crystal  symmetry  method  result
Cu2TiF8  C2/m  r2SCAN+U  Bader volume averaged over Cu sites 9.1 Å^3; Bader volume averaged over Ti sites 6.5 Å^3; Bader volume averaged over F sites 13.2 Å^3
Pt6AlGe  P4/mmm  r²SCAN  Bader volume averaged over Pt sites 17.1 Å^3; Bader volume averaged over Al sites 5.1 Å^3; Bader volume averaged over Ge sites 12.0 Å^3
Ba2GaSi  Amm2  r²SCAN  Bader volume averaged over Ba sites 32.4 Å^3; Bader volume averaged over Ga sites 33.2 Å^3; Bader volume averaged over Si sites 36.8 Å^3
Ba6Y2PtRu3O18  P3m1  r²SCAN  Bader volume averaged over Ba sites 23.0 Å^3; Bader volume averaged over Y sites 11.6 Å^3; Bader volume averaged over Pt sites 11.9 Å^3; Bader volume averaged over Ru sites 9.8 Å^3; Bader volume averaged over O sites 13.2 Å^3
YPt2Zn  R-3m  r²SCAN  Bader volume averaged over Y sites 14.6 Å^3; Bader volume averaged over Pt sites 24.0 Å^3; Bader volume averaged over Zn sites 12.8 Å^3
ScPd9Bi2  P4/mmm  r²SCAN  Bader volume averaged over Sc sites 10.0 Å^3; Bader volume averaged over Pd sites 17.0 Å^3; Bader volume averaged over Bi sites 18.7 Å^3
RhPtBi2  Pm  r²SCAN  Bader volume averaged over Rh sites 18.7 Å^3; Bader volume averaged over Pt sites 21.5 Å^3; Bader volume averaged over Bi sites 22.1 Å^3
ScCoSb  F-43m  r²SCAN  Bader volume averaged over Sc sites 11.3 Å^3; Bader volume averaged over Co sites 16.8 Å^3; Bader volume averaged over Sb sites 28.6 Å^3
Y3Fe2Ge7  Cmmm  r²SCAN  Bader volume averaged over Y sites 15.5 Å^3; Bader volume averaged over Fe sites 13.8 Å^3; Bader volume averaged over Ge sites 21.2 Å^3
Rb2AuI8  C2/m  r2SCAN+rVV10  Bader volume averaged over Rb sites 30.2 Å^3; Bader volume averaged over Au sites 27.8 Å^3; Bader volume averaged over I sites 47.1 Å^3
LaPd2Al  P63/mmc  r²SCAN  Bader volume averaged over La sites 22.3 Å^3; Bader volume averaged over Pd sites 24.8 Å^3; Bader volume averaged over Al sites 11.3 Å^3
Cs2PdAs2  Cmcm  r2SCAN+rVV10  Bader volume averaged over Cs sites 38.2 Å^3; Bader volume averaged over Pd sites 22.4 Å^3; Bader volume averaged over As sites 33.5 Å^3
ScCoIn5  P4/mmm  r²SCAN  Bader volume averaged over Sc sites 12.9 Å^3; Bader volume averaged over Co sites 15.4 Å^3; Bader volume averaged over In sites 23.6 Å^3
Ca2Cu15Ga2  R-3m  r²SCAN  Bader volume averaged over Ca sites 12.9 Å^3; Bader volume averaged over Cu sites 13.8 Å^3; Bader volume averaged over Ga sites 14.8 Å^3
Cs4SrCa3Br12  Im-3m  r2SCAN+rVV10  Bader volume averaged over Cs sites 42.7 Å^3; Bader volume averaged over Sr sites 18.0 Å^3; Bader volume averaged over Ca sites 13.2 Å^3; Bader volume averaged over Br sites 43.1 Å^3
BaH4I2O10·2H2O  C2/c  r²SCAN  Bader volume averaged over Ba sites 24.2 Å^3; Bader volume averaged over H sites 1.7 Å^3; Bader volume averaged over I sites 8.8 Å^3; Bader volume averaged over O sites 15.2 Å^3
α-LiUO2(PO4)  -  r²SCAN  Bader volume averaged over Li sites 3.3 Å^3; Bader volume averaged over U sites 14.9 Å^3; Bader volume averaged over P sites 2.8 Å^3; Bader volume averaged over O sites 16.0 Å^3
Pt2BiTe  P-6m2  r²SCAN  Bader volume averaged over Pt sites 21.4 Å^3; Bader volume averaged over Bi sites 22.5 Å^3; Bader volume averaged over Te sites 24.6 Å^3
KCoNp2S4  Cmcm  r²SCAN  Bader volume averaged over K sites 20.9 Å^3; Bader volume averaged over Co sites 13.8 Å^3; Bader volume averaged over Np sites 20.9 Å^3; Bader volume averaged over S sites 29.1 Å^3
Co3Mn5O16  Cm  r2SCAN+U  Bader volume averaged over Co sites 6.7 Å^3; Bader volume averaged over Mn sites 6.7 Å^3; Bader volume averaged over O sites 11.3 Å^3
Na4CoO4  P-1  r2SCAN+U  Bader volume averaged over Na sites 8.9 Å^3; Bader volume averaged over Co sites 9.5 Å^3; Bader volume averaged over O sites 19.0 Å^3
KLaGeSe4  P21  r2SCAN+rVV10  Bader volume averaged over K sites 22.2 Å^3; Bader volume averaged over La sites 22.1 Å^3; Bader volume averaged over Ge sites 14.8 Å^3; Bader volume averaged over Se sites 36.8 Å^3
Hg3Tl4S2  C2/m  r2SCAN+rVV10  Bader volume averaged over Hg sites 30.3 Å^3; Bader volume averaged over Tl sites 27.9 Å^3; Bader volume averaged over S sites 26.6 Å^3
Sc8MgNi2  C2/m  r²SCAN  Bader volume averaged over Sc sites 18.8 Å^3; Bader volume averaged over Mg sites 30.8 Å^3; Bader volume averaged over Ni sites 30.1 Å^3